Calculated properties

tetragonal In<sub>4</sub>Zr<sub>3</sub>HfN<sub>8</sub> (#107); r2SCAN+SOC (remark: doubtful: it includes the strain energy of another functional's geometry); energy of mixing from HfInN2 and ZrInN2 in the P4/nmm structure -0.666 meV/atom